Simulation summary

| formula | system | theory | remark | VBM depth below vacuum [eV] |
|---|---|---|---|---|
| SnBrI | 2D form | DFT-PBE | doubtful | 6.4 |